Simulation summary

DFT (PBEsol) predicts that the solute element Sn at the (111)-oriented free surface of copper in Fm-3m (vicinal (332) face without reconstruction, 11.7 Å terraces separated by close-packed B ledges (triangular microfacets), one Sn solute per 7.6 Å of ledge, incorporated in place of an edge Cu atom) has a height above the unrelaxed step edge of 0.25 Å, an offset from the unrelaxed step edge towards the lower terrace of 0.13 Å and a shortest Sn-Cu distance of 2.60 Å.

DFT (PBEsol) gives the solute element In at the (0001)-oriented free surface of ruthenium metal in P6_3/mmc ((01-19) vicinal, no reconstruction, average terrace width 10.5 Å, alternating A/B steps, first-layer In_Ru at the base of step B (close-packed, triangular microfacet), 1 In/8.1 Å of step) a height above the unrelaxed step edge of -1.88 Å, an offset from the unrelaxed step edge towards the lower terrace of 0.95 Å and a shortest In-Ru distance of 2.68 Å.

DFT (PBEsol) predicts that the solute element Ag at the (110)-oriented free surface of molybdenum in Im-3m (Ag adatom at the step of unreconstructed vicinal (5 4 -1), 11.5 Å wide terraces, one Ag every 8.1 Å along the [1-11] step direction) has a height above the unrelaxed step edge of 0.00 Å, an offset from the unrelaxed step edge towards the lower terrace of 2.55 Å and a shortest Ag-Mo distance of 2.69 Å.

DFT (PBEsol) gives an atomic S adsorbate on the (111)-oriented surface of platinum in Fm-3m (surface: unreconstructed (557), step type: A, terrace width: 13.6 Å, step length per S: 8.3 Å, site: hcp hollow at step, coordination: 2 Pt (edge) + 1 Pt (terrace)) a height above the unrelaxed step edge of 1.49 Å, an offset from the unrelaxed step edge towards the lower terrace of -0.79 Å and a shortest S-Pt distance of 2.24 Å.

DFT (PBEsol) predicts that an atomic Cl adsorbate on the (111)-oriented surface of elemental silver in Fm-3m (hcp-bound Cl at the foot of the A step (2 Ag_terrace, 1 Ag_foot), unreconstructed (557) vicinal with 14.1 Å wide terraces, step coverage 1 Cl per 8.6 Å) has a height above the unrelaxed step edge of -0.30 Å, an offset from the unrelaxed step edge towards the lower terrace of 3.44 Å and a shortest Cl-Ag distance of 2.61 Å.